DFT results

According to r2SCAN on r2SCAN+rVV10 geometries, a freestanding ZrO2 membrane with (111) faces and 8 cation layers, derived from the polar oIII polymorph (Pca2_1) (polar axis c, bare) (remark: not checked against measurements) has an energy of the uncleaved crystal above the bulk monoclinic phase (space group P21/c) of 50.0 meV per cation and a vacuum level (VL) offset of the +P face with respect to the −P face of -2.55 eV.